Computed values

| Formula | System | Theory | Remark | Most-stable-site segregation energy, bulk NiSi same-site reference, negative when bound [eV] |
|---|---|---|---|---|
| substitutional Al (Ni site) at the (110) twin boundary of NiSi in the MnP structure | solute coverage 1.47 atoms/nm² | GGA-PBEsol | not checked against measurements | -0.64 |